Simulation summary

Compound; Symmetry; Case; Method; Result; lab value
MgV2O6; C2/m; neutral O monovacancy (v_O) (5-fold site), 27-atom cell; DFT-PBE; "mean outward shift of the defect site's first shell of neighbours -0.063 Å; largest shift of a host atom 0.369 Å"; -
Mg2GeSnN4; Pc; -; PET-MAD-S 1.6 (machine-learned potential); volume 12.9 Å³ per atom; -
demicheleite-(I) (BiSI); -; (010)-oriented surface, 8.3 Å film; DFT-PBEsol; ionization potential 6.03 eV; "BiSI (Pnma): ionisation energy = 6.1 eV (approximate; BiOI contamination observed on sample surface)"
LiSc2Pt; Fm-3m; -; DFT-r2SCAN; density of states within about 0.4 eV of the Fermi level 0.598 states/eV per atom; -